First-principles data

1. TiCoSi (P-62m): r2SCAN meta-GGA plasma energy ħω_p 1.86 eV, r.m.s. Fermi speed 2.09 ×10⁵ m/s, figure of merit ρ$_{0λ}$ 30.8 ×10⁻¹⁶ Ω m², smallest principal plasma frequency 1.68 eV, ω$_{p}$,max 2.18 eV, ρ$_{0λ}$ along the best axis 23.0 ×10⁻¹⁶ Ω m²
2. Mn$_{2}$WAl (P4/mmm): r2SCAN meta-GGA plasma energy ħω_p 2.77 eV, r.m.s. Fermi speed 2.84 ×10⁵ m/s, figure of merit ρ$_{0λ}$ 20.3 ×10⁻¹⁶ Ω m², smallest principal plasma frequency 2.75 eV, ω$_{p}$,max 2.80 eV, ρ$_{0λ}$ along the best axis 19.4 ×10⁻¹⁶ Ω m²
3. CaY$_{2}$Mg$_{2}$ (Cmcm): r2SCAN meta-GGA plasma energy ħω_p 2.19 eV, r.m.s. Fermi speed 2.58 ×10⁵ m/s, figure of merit ρ$_{0λ}$ 29.8 ×10⁻¹⁶ Ω m², smallest principal plasma frequency 1.30 eV, ω$_{p}$,max 2.96 eV, ρ$_{0λ}$ along the best axis 18.5 ×10⁻¹⁶ Ω m²
4. La$_{2}$GeTe (R-3m): r2SCAN+rVV10 plasma energy ħω_p 0.93 eV, r.m.s. Fermi speed 3.69 ×10⁵ m/s, figure of merit ρ$_{0λ}$ 229 ×10⁻¹⁶ Ω m², smallest principal plasma frequency 0.80 eV, ω$_{p}$,max 0.99 eV, ρ$_{0λ}$ along the best axis 207 ×10⁻¹⁶ Ω m²
5. Y$_{2}$RhAl (P2$_{1}$/m): r2SCAN meta-GGA plasma energy ħω_p 3.12 eV, r.m.s. Fermi speed 3.34 ×10⁵ m/s, figure of merit ρ$_{0λ}$ 18.8 ×10⁻¹⁶ Ω m², smallest principal plasma frequency 2.50 eV, ω$_{p}$,max 4.02 eV, ρ$_{0λ}$ along the best axis 12.3 ×10⁻¹⁶ Ω m²
6. La$_{2}$MgRh$_{5}$B$_{2}$ (P4/mbm): r2SCAN meta-GGA plasma energy ħω_p 3.85 eV, r.m.s. Fermi speed 5.09 ×10⁵ m/s, figure of merit ρ$_{0λ}$ 18.1 ×10⁻¹⁶ Ω m², smallest principal plasma frequency 3.20 eV, ω$_{p}$,max 4.90 eV, ρ$_{0λ}$ along the best axis 11.0 ×10⁻¹⁶ Ω m²
7. Ba$_{7}$Ru$_{4}$O$_{15}$Cl$_{2}$ (R-3m): r2SCAN meta-GGA plasma energy ħω_p 1.19 eV, r.m.s. Fermi speed 3.55 ×10⁵ m/s, figure of merit ρ$_{0λ}$ 124 ×10⁻¹⁶ Ω m², smallest principal plasma frequency 0.00 eV, ω$_{p}$,max 1.46 eV, ρ$_{0λ}$ along the best axis 82.4 ×10⁻¹⁶ Ω m²
8. AgPdTe (P4/nmm): r2SCAN meta-GGA plasma energy ħω_p 4.46 eV, r.m.s. Fermi speed 5.89 ×10⁵ m/s, figure of merit ρ$_{0λ}$ 14.7 ×10⁻¹⁶ Ω m², smallest principal plasma frequency 4.30 eV, ω$_{p}$,max 4.54 eV, ρ$_{0λ}$ along the best axis 14.3 ×10⁻¹⁶ Ω m²
9. BaIrGe$_{2}$ (Cmcm): r2SCAN meta-GGA plasma energy ħω_p 3.81 eV, r.m.s. Fermi speed 4.96 ×10⁵ m/s, figure of merit ρ$_{0λ}$ 17.6 ×10⁻¹⁶ Ω m², smallest principal plasma frequency 2.17 eV, ω$_{p}$,max 5.23 eV, ρ$_{0λ}$ along the best axis 9.41 ×10⁻¹⁶ Ω m²
10. KCeCuTe$_{4}$ (P4/nmm): r2SCAN+rVV10 plasma energy ħω_p 4.33 eV, r.m.s. Fermi speed 8.28 ×10⁵ m/s, figure of merit ρ$_{0λ}$ 25.9 ×10⁻¹⁶ Ω m², smallest principal plasma frequency 0.16 eV, ω$_{p}$,max 5.30 eV, ρ$_{0λ}$ along the best axis 17.4 ×10⁻¹⁶ Ω m²
11. defect pyrochlore lead metastannate: r2SCAN meta-GGA plasma energy ħω_p 1.53 eV, r.m.s. Fermi speed 1.78 ×10⁵ m/s, figure of merit ρ$_{0λ}$ 65.8 ×10⁻¹⁶ Ω m²
12. Mg$_{2}$Zr$_{3}$Ag$_{2}$ (Cmmm): r2SCAN meta-GGA plasma energy ħω_p 3.70 eV, r.m.s. Fermi speed 4.34 ×10⁵ m/s, figure of merit ρ$_{0λ}$ 17.3 ×10⁻¹⁶ Ω m², smallest principal plasma frequency 2.51 eV, ω$_{p}$,max 4.26 eV, ρ$_{0λ}$ along the best axis 13.7 ×10⁻¹⁶ Ω m²
13. Sr$_{2}$CaPd$_{7}$B$_{2}$ (R-3m): r2SCAN meta-GGA plasma energy ħω_p 2.66 eV, r.m.s. Fermi speed 4.86 ×10⁵ m/s, figure of merit ρ$_{0λ}$ 36.8 ×10⁻¹⁶ Ω m², smallest principal plasma frequency 2.09 eV, ω$_{p}$,max 3.53 eV, ρ$_{0λ}$ along the best axis 22.8 ×10⁻¹⁶ Ω m²
14. Ca2BiSb (R3m): r2SCAN+rVV10 plasma energy ħω_p 0.56 eV, r.m.s. Fermi speed 2.08 ×10⁵ m/s, figure of merit ρ$_{0λ}$ 363 ×10⁻¹⁶ Ω m², smallest principal plasma frequency 0.45 eV, ω$_{p}$,max 0.73 eV, ρ$_{0λ}$ along the best axis 227 ×10⁻¹⁶ Ω m²
15. Ag$_{2}$AuZn$_{3}$ (Fmmm): r2SCAN meta-GGA plasma energy ħω_p 7.03 eV, r.m.s. Fermi speed 11.8 ×10⁵ m/s, figure of merit ρ$_{0λ}$ 12.2 ×10⁻¹⁶ Ω m², smallest principal plasma frequency 6.60 eV, ω$_{p}$,max 7.33 eV, ρ$_{0λ}$ along the best axis 11.6 ×10⁻¹⁶ Ω m²
16. Ti$_{3}$Nb$_{3}$Au$_{2}$ (R32): r2SCAN meta-GGA plasma energy ħω_p 2.31 eV, r.m.s. Fermi speed 2.55 ×10⁵ m/s, figure of merit ρ$_{0λ}$ 27.1 ×10⁻¹⁶ Ω m², smallest principal plasma frequency 2.27 eV, ω$_{p}$,max 2.33 eV, ρ$_{0λ}$ along the best axis 27.1 ×10⁻¹⁶ Ω m²
17. PrCoIn$_{5}$ (P4/mmm): r2SCAN meta-GGA plasma energy ħω_p 4.10 eV, r.m.s. Fermi speed 6.86 ×10⁵ m/s, figure of merit ρ$_{0λ}$ 20.5 ×10⁻¹⁶ Ω m², smallest principal plasma frequency 3.25 eV, ω$_{p}$,max 4.47 eV, ρ$_{0λ}$ along the best axis 17.5 ×10⁻¹⁶ Ω m²
18. Sr$_{2}$CuPtO$_{6}$ (P2$_{1}$/c): r2SCAN+U plasma energy ħω_p 1.02 eV, r.m.s. Fermi speed 1.24 ×10⁵ m/s, figure of merit ρ$_{0λ}$ 64.1 ×10⁻¹⁶ Ω m², smallest principal plasma frequency 0.91 eV, ω$_{p}$,max 1.11 eV, ρ$_{0λ}$ along the best axis 55.2 ×10⁻¹⁶ Ω m²
19. Mg2Pd2In (Fdd2): r2SCAN meta-GGA plasma energy ħω_p 4.60 eV, r.m.s. Fermi speed 6.48 ×10⁵ m/s, figure of merit ρ$_{0λ}$ 16.1 ×10⁻¹⁶ Ω m², smallest principal plasma frequency 3.97 eV, ω$_{p}$,max 5.19 eV, ρ$_{0λ}$ along the best axis 13.8 ×10⁻¹⁶ Ω m²
20. Ba$_{3}$Rh$_{7}$In$_{2}$ (R-3m): r2SCAN meta-GGA plasma energy ħω_p 2.44 eV, r.m.s. Fermi speed 3.76 ×10⁵ m/s, figure of merit ρ$_{0λ}$ 32.5 ×10⁻¹⁶ Ω m², smallest principal plasma frequency 1.95 eV, ω$_{p}$,max 2.66 eV, ρ$_{0λ}$ along the best axis 28.0 ×10⁻¹⁶ Ω m²
21. Mg$_{4}$Zn (I4/m): r2SCAN meta-GGA plasma energy ħω_p 7.56 eV, r.m.s. Fermi speed 11.0 ×10⁵ m/s, figure of merit ρ$_{0λ}$ 9.99 ×10⁻¹⁶ Ω m², smallest principal plasma frequency 6.98 eV, ω$_{p}$,max 8.61 eV, ρ$_{0λ}$ along the best axis 8.16 ×10⁻¹⁶ Ω m²
22. Zr$_{5}$Fe$_{6}$Al (Immm): r2SCAN meta-GGA plasma energy ħω_p 3.66 eV, r.m.s. Fermi speed 3.25 ×10⁵ m/s, figure of merit ρ$_{0λ}$ 13.2 ×10⁻¹⁶ Ω m², smallest principal plasma frequency 3.34 eV, ω$_{p}$,max 4.13 eV, ρ$_{0λ}$ along the best axis 10.6 ×10⁻¹⁶ Ω m²
23. MnCoPdGa (F-43m): r2SCAN meta-GGA plasma energy ħω_p 5.91 eV, r.m.s. Fermi speed 8.24 ×10⁵ m/s, figure of merit ρ$_{0λ}$ 12.4 ×10⁻¹⁶ Ω m², degree of transport spin polarisation 88 %
24. RhCu (R-3m): r2SCAN meta-GGA plasma energy ħω_p 7.01 eV, r.m.s. Fermi speed 4.60 ×10⁵ m/s, figure of merit ρ$_{0λ}$ 5.51 ×10⁻¹⁶ Ω m², smallest principal plasma frequency 5.72 eV, ω$_{p}$,max 7.57 eV, ρ$_{0λ}$ along the best axis 5.22 ×10⁻¹⁶ Ω m²
25. ScFe$_{6}$In$_{6}$ (Immm): r2SCAN meta-GGA plasma energy ħω_p 3.44 eV, r.m.s. Fermi speed 3.59 ×10⁵ m/s, figure of merit ρ$_{0λ}$ 18.2 ×10⁻¹⁶ Ω m², smallest principal plasma frequency 3.24 eV, ω$_{p}$,max 3.62 eV, ρ$_{0λ}$ along the best axis 15.3 ×10⁻¹⁶ Ω m²
26. HfMnCo$_{4}$ (F-43m): r2SCAN meta-GGA plasma energy ħω_p 4.01 eV, r.m.s. Fermi speed 2.70 ×10⁵ m/s, figure of merit ρ$_{0λ}$ 10.2 ×10⁻¹⁶ Ω m², degree of transport spin polarisation 31 %
27. CaZrIr$_{2}$Al (I-4m2): r2SCAN meta-GGA plasma energy ħω_p 3.45 eV, r.m.s. Fermi speed 4.27 ×10⁵ m/s, figure of merit ρ$_{0λ}$ 19.2 ×10⁻¹⁶ Ω m², smallest principal plasma frequency 3.33 eV, ω$_{p}$,max 3.67 eV, ρ$_{0λ}$ along the best axis 16.1 ×10⁻¹⁶ Ω m²
28. Ni$_{3}$PtTe$_{8}$ (C2/m): r2SCAN+rVV10 plasma energy ħω_p 4.05 eV, r.m.s. Fermi speed 5.36 ×10⁵ m/s, figure of merit ρ$_{0λ}$ 17.9 ×10⁻¹⁶ Ω m², smallest principal plasma frequency 3.85 eV, ω$_{p}$,max 4.18 eV, ρ$_{0λ}$ along the best axis 16.4 ×10⁻¹⁶ Ω m²
29. Ca$_{3}$Ir$_{4}$Ga$_{7}$ (C2/m): r2SCAN meta-GGA plasma energy ħω_p 3.83 eV, r.m.s. Fermi speed 5.13 ×10⁵ m/s, figure of merit ρ$_{0λ}$ 18.0 ×10⁻¹⁶ Ω m², smallest principal plasma frequency 2.82 eV, ω$_{p}$,max 5.05 eV, ρ$_{0λ}$ along the best axis 10.6 ×10⁻¹⁶ Ω m²
30. Y2MnCo2 (Immm): r2SCAN meta-GGA plasma energy ħω_p 2.12 eV, r.m.s. Fermi speed 2.55 ×10⁵ m/s, figure of merit ρ$_{0λ}$ 30.3 ×10⁻¹⁶ Ω m², smallest principal plasma frequency 1.62 eV, ω$_{p}$,max 2.59 eV, ρ$_{0λ}$ along the best axis 21.4 ×10⁻¹⁶ Ω m²
31. WMo$_{3}$ (R-3m): r2SCAN meta-GGA plasma energy ħω_p 8.16 eV, r.m.s. Fermi speed 9.05 ×10⁵ m/s, figure of merit ρ$_{0λ}$ 7.08 ×10⁻¹⁶ Ω m², smallest principal plasma frequency 8.12 eV, ω$_{p}$,max 8.23 eV, ρ$_{0λ}$ along the best axis 6.94 ×10⁻¹⁶ Ω m²
32. Sr$_{2}$CrPd$_{3}$As$_{4}$ (P-4m2): r2SCAN meta-GGA plasma energy ħω_p 2.57 eV, r.m.s. Fermi speed 3.20 ×10⁵ m/s, figure of merit ρ$_{0λ}$ 26.4 ×10⁻¹⁶ Ω m², smallest principal plasma frequency 1.32 eV, ω$_{p}$,max 3.01 eV, ρ$_{0λ}$ along the best axis 19.3 ×10⁻¹⁶ Ω m²